Calculated properties

At the ωB97X-D3(BJ) level, gaseous Sc(NMe2)2(OH)⁺ (doublet, cation of: bis(dimethylamido)(hydroxo)scandium) shows a shortest Sc-N distance (center to ligand) of 1.914 Å, a longest Sc-N distance (center to ligand) of 2.249 Å, a Sc-O distance of 1.835 Å, a N-Sc-N angle of 115 degrees, a smallest N-Sc-O angle of 108 degrees and a largest N-Sc-O angle of 121 degrees.

According to r²SCAN+rVV10, the etch step (*Si)2SiCl2 + F(g) → (*Si)SiCl2F + *Si• (F• breaking the Si-Si back bond; once the site has reacted with 1 Cl2) on (2×1)-reconstructed Si(100) carrying one Cl on every dimer atom (1.18 nm² surface cell) (remark: includes the strain of a crowded layer; the path was followed in a higher electronic state) has a length of the new Si-F bond in the product of 1.60 Å.

According to r2SCAN, the Al_Si-V_O complex in alpha-quartz silica (No. 154) (μ_tot(q = +1) = 0 μB, μ_tot(q = 0) = 1 μB, q = 0 in a metastable atomic configuration) (remark: one charge is never the lowest (negative U); one vibration describes it poorly; such barriers missed their lab check, and real ones can be far lower) has a classical capture barrier from the configuration-coordinate curves (hole capture at charge 0) of 2.07 eV.

At the TASK on r²SCAN geometries level, GaAlAs2 (P-4m2) containing 1.4×10²¹ Si atoms/cm³ in place of 12.5% of the Al atoms (ordered alloy, periodic dopants in charge state q = 0, undoped lattice parameters from r2SCAN, w/o SOC) (remark: the same calculation in HSE06 missed its lab check) shows an optical effective mass (undoped host with as many electrons in rigid bands) of 0.382 m_e and a unscreened plasma energy (undoped host with as many electrons in rigid bands) of 2.22 eV.

At the r2SCAN level, an In atom (bonded to 5 O; 3.34 Å from the defect) at interstitial H (charge -1; as a hydroxyl; nearest metals In at 2.5 Å, In at 2.7 Å, In at 2.8 Å, In at 3.2 Å and In at 3.3 Å) in amorphous mixed oxide of indium, gallium and zinc in the atomic proportions 4:1:1 (remark: not checked against measurements; a learned potential made the glass; metals trap two of the electrons, and in HSE06 such forms are almost never as stable as charge +1; includes a lasting rearrangement of the glass; without the cell's charged background, about 0.2 eV higher per unit of positive charge; with the core hole its sign may differ) shows an initial-state In 1s binding-energy shift (relative to its element's mean in the defect-free film) of 0.36 eV and an initial-state In 1s binding-energy shift (relative to the same atom without the defect) of 0.58 eV.

At the HSE06 level, H interstitial (H_i) near the interface, o-Hf0.5Zr0.5O2(100) on a-Al2O3 (interface 2, 0.2 Å deep in orthorhombic Hf0.5Zr0.5O2, binds 1 O when in charge state +1 and 1 Al when in charge state -1) (remark: one site in one model; its depth differs with its charge; this method missed its lab check) shows a transition level above valence band of orthorhombic Hf0.5Zr0.5O2 (+1/-1) of 3.77 eV, a transition level below conduction band of orthorhombic Hf0.5Zr0.5O2 (+1/-1) of 1.79 eV, a transition level above valence band of amorphous Al2O3 (+1/-1) of 3.29 eV and a transition level below conduction band of amorphous Al2O3 (+1/-1) of 2.14 eV.

At the optB88-vdW//rev-vdW-DF2 level, SiH3SiH2SiH2* on Co/Si-terminated CoSi(100) with 1.9 EtCp/nm² (surface cell area 1.56 nm²) (remark: the same calculation in rev-vdW-DF2 missed its lab check on clean surfaces) shows a formation energy (against SiH4(g) and H2(g)) of -2.71 eV.

According to harmonic transition-state theory on optB88-vdW//rev-vdW-DF2, the elementary step SiH2I2* → SiH2I* + I* on NiSi(111) (Ni/Si termination) precovered with 5.2 I nm⁻² (surface cell area 1.16 nm²) (remark: the same calculation in rev-vdW-DF2 missed its lab check on clean surfaces' barriers; the layer rearranges into a higher form than its reference, and a lower one may exist; an adsorbed state may be short-lived; the surface itself rearranges) has a log10 of the backward rate constant in s⁻¹ (300 °C, per site at unit coverages) of 2.0.

At the HSE06 level, Si on Al's site next to a vacancy of N in wurtzite AlN (P63mc) (net spin 1 μB at charge -1 and 0 μB at charge -2, in a metastable form at charge -1) (remark: one charge is never the lowest (negative U); such barriers missed their lab check, and real ones can be far lower) shows a classical capture barrier from the configuration-coordinate curves (electron capture at charge -1) of 0.00 eV and a Marcus capture barrier (electron capture at charge -1) of 0.00 eV.

At the harmonic transition-state theory on optB88-vdW//rev-vdW-DF2 level, the reaction Ru(PhEt)(chd)* → Ru(cyclo[C(CH2CH2)CHCHCHCHCH])(chd)* + H* on Ru(10-15) precovered with 11.8 H per nm² (1.69 nm² cell, PhEt: ethylbenzene, chd: 1,3-cyclohexadiene) (remark: the same calculation in rev-vdW-DF2 missed its lab check on clean surfaces' barriers; an adsorbate's ring lies on the surface, and has nearly left its metal; may be too fast, as any rise to the separated fragments isn't counted) shows a log10 of the forward rate constant in s⁻¹ (200 °C) of 3.3, a log10 of the forward rate constant in s⁻¹ (300 °C) of 4.8 and a log10 of the forward rate constant in s⁻¹ (400 °C) of 5.9.

According to r²SCAN+rVV10, (Sc, H)-codoped HfO2 in the antipolar Pbca structure (3.12% cation and 1.56% anion substitution, respectively) (cell and ions relaxed to zero stress, single Hf31ScO63H SQS cell) has an effective coordination number of H of 3.0 and a mean bond length of H of 2.177 Å.

At the PBEsol on rescaled r²SCAN geometries level, the B-H pair (interstitial B and interstitial H) in Mo (Im-3m) (108-site supercell, 1.91 Å apart, sharing 3 host neighbours, B beside 6 Mo, H beside 4 Mo) (remark: not checked against measurements) shows a binding energy (positive if they attract) of -0.115 eV.

According to PBEsol, one adsorbed Cr atom on an Rh(110) substrate has an energy change on exchange with a surface atom of -0.243 eV.

At the PBEsol on HSE06 geometries level, the P_Si-Y_Hf complex in hafnon (hafnium silicate) (charge -1, spin 1/2, about C1 symmetry, nucleus: Y with 8 O at 2.22 to 2.41 Å, part of the defect, 3.79 Å from the atom with the most spin) (remark: this charge is never the stable one) shows a net spin on the atom (in its Voronoi cell) of 0.002 electrons.

At the HSE06 on r²SCAN geometries level, an O atom (bonded to 3 In; 3.14 Å from the defect) at interstitial H (charge +1; as a hydroxyl; nearest metals In at 2.6 Å, In at 2.8 Å, In at 2.9 Å, In at 2.9 Å and In at 3.1 Å) in amorphous In-Zn oxide (In:Zn = 5:1) (remark: such values missed their lab check; a learned potential made the glass; the sign means little, as η is near 1) shows a quadrupole coupling C_Q of ¹⁷O of 5.11 MHz.

According to HSE06 ΔSCF on r²SCAN geometries, an O atom (neighbours Ga at 1.97 Å (which has 4 O), Ga at 2.10 Å (5 O), In at 2.12 Å (6 O), In at 2.23 Å (7 O); 1.89 Å from the defect) at an O vacancy (charge +2; the missing O was bonded to 2 In and 1 Ga; nearest metals Ga at 2.0 Å, In at 2.3 Å, In at 2.5 Å, Ga at 2.7 Å and In at 3.0 Å) in amorphous In-Ga-O with In:Ga = 2:1 (remark: not checked against measurements; a learned potential made the glass; without the cell's charged background, about 0.2 eV higher per unit of positive charge) has a core-level O 1s binding-energy shift (relative to its element's mean in the defect-free film) of 0.75 eV.

According to HSE06, V_Si decorated with H near the a-SiO2/a-InGaZnO4 interface (1.8 angstroms inside the SiO2 (amorphous) from interface 1) (remark: one site in one model; the defect moves or rebonds away from this site; includes a wider rearrangement of the stack; an unsure charge correction; the passivant doesn't stay bonded at the defect; not checked against measurements) has a binding energy (positive if bound) relative to a free H atom (charge -3 before and after) of 5.83 eV.

At the TASK level, B substituting for C close to the interface of SiO2 with the polar 4H-SiC surfaces (d = 6.4 Å into 4H-SiC, interface 1: SiO2/Si-face 4H-SiC(0001)) (remark: one site in one model; shallow levels aren't counted) shows a stable charge with the Fermi level at the VBM of 4H-SiC of 0.00 e and a stable charge with the Fermi level at the CBM of 4H-SiC of -1 e.

According to r²SCAN on HSE06 geometries, the Ca_Zr-F_O complex in monoclinic zirconium dioxide (charge 0, spin 1/2, on the O site with 3 Zr at a mean 2.09 Å, about C1 symmetry, nucleus: Zr with 7 O at 2.04 to 2.35 Å, 2.06 Å from the atom with the most spin) (remark: this charge is never the stable one; the isotropic part lacks core polarization; in a test radical the isotropic part was over 25% off the all-electron value) has an axial ⁹¹Zr hyperfine coupling b (A∥ = a + 2b) of -1.13 MHz.

According to HSE06, the point defect Co_i in zinc-blende gallium arsenide (No. 216) (charge +1, spin 1, about Td symmetry, nucleus: As with 4 Ga at 2.47 to 2.49 Å and 1 Co at 2.83 Å, 2.83 Å from the atom with the most spin, mean of 6 alike) (remark: the isotropic part lacks core polarization; in a test radical the isotropic part was over 25% off the all-electron value) has a principal ⁷⁵As hyperfine value (smallest in size) of 33.4 MHz, a principal ⁷⁵As hyperfine value (middle in size) of 35.9 MHz and a principal ⁷⁵As hyperfine value (largest in size) of 40.1 MHz.

At the r2SCAN level, In at the coincidence interface of Mo(110) with β-Si3N4(0001) (one solute atom per 1.05 nm², matched at 15:2 surface cells, rotated by 19.5°, Si3N4 strained by 3.6% and 1.5%) (remark: this method missed its lab check; an idealized interface, with no sites tried inside the Si3N4; the fracture surfaces are metastable) shows a Rice-Wang change in the work of separation per solute atom (negative if embrittling) (solute on the Mo fracture surface) of -1.11 eV and a change in the work of separation per area (solute on the Mo fracture surface) of -0.17 J/m².

At the G0W0@ωB97X-D3(BJ)//ωB97X-D3(BJ) level, gaseous Pt(OH)(Me-amd) (name: (N,N'-dimethylacetamidinato)(hydroxo)platinum) (remark: not checked against measurements) shows a binding energy of occupied level 7 (counted from the highest, with levels of like energy grouped) of 11.2 eV, a binding energy of occupied level 8 (counted from the highest, with levels of like energy grouped) of 12.2 eV, a binding energy of occupied level 9 (counted from the highest, with levels of like energy grouped) of 12.6 eV, a binding energy of occupied level 10 (counted from the highest, with levels of like energy grouped) of 13.0 eV, a binding energy of occupied level 11 (counted from the highest, with levels of like energy grouped) of 14.1 eV and a binding energy of occupied level 12 (counted from the highest, with levels of like energy grouped) of 14.6 eV.

According to r²SCAN with a full core hole, an O atom (of a hydroxyl; neighbours Zn at 1.97 Å (which has 4 O), Zn at 2.01 Å (4 O), Zn at 2.02 Å (4 O); H at 1.032 Å; 1.03 Å from the defect) at interstitial H (charge +1; as a hydroxyl; nearest metals Zn at 2.3 Å, Zn at 2.3 Å, Zn at 2.6 Å, Zn at 2.6 Å and Zn at 2.7 Å) in amorphous In-Zn-O with In:Zn = 1:5 (broadened by 1 eV, energy scale aligned to the experimental peak of ZnO) (remark: not checked against measurements; a learned potential made the glass) has a peak cross-section of the O K-edge absorption (1st of 3 peaks) of 0.99 Mb, a peak cross-section of the O K-edge absorption (2nd of 3 peaks) of 1.01 Mb and a peak cross-section of the O K-edge absorption (3rd of 3 peaks) of 1.33 Mb.

According to transition-state theory with Eckart tunneling on ωB97M-V//ωB97X-D3(BJ), the gas-phase reaction between SiH(CH3)3 and SiF2 yielding the insertion product CH3SiH(CH3)SiF2CH3 (remark: this method missed its lab check on rates; may be far slower at low pressure) has a log10 of the rate constant in cm³ molecule⁻¹ s⁻¹ (100 °C, high-pressure limit) of -34.4, a log10 of the rate constant in cm³ molecule⁻¹ s⁻¹ (200 °C, high-pressure limit) of -30.2, a log10 of the rate constant in cm³ molecule⁻¹ s⁻¹ (300 °C, high-pressure limit) of -27.5 and a log10 of the rate constant in cm³ molecule⁻¹ s⁻¹ (400 °C, high-pressure limit) of -25.6.